KLi2F3 (Immm), -0.8% equibiaxial strain in (010) by HSE06 → maximum distance from K to its first-shell neighbors 3.446 angstrom, εzz (z normal to the (010) plane) 0.772 %